Simulation summary

Task: estimate the r2SCAN+rVV10 result for SiMe2(NMe2)2 adsorbed on bare monoclinic HfO2(-111) (coverage 0.76 per nm², intact) (remark: at best metastable, as a reacted form is lower in r2SCAN+rVV10).
Answer: min. d(N–Hf), adsorbate N to surface Hf 2.56 Å, largest change in Si–N bond distance upon adsorption 0.094 Å, largest change in C–N bond distance upon adsorption 0.043 Å and largest change in Si–C bond distance upon adsorption -0.019 Å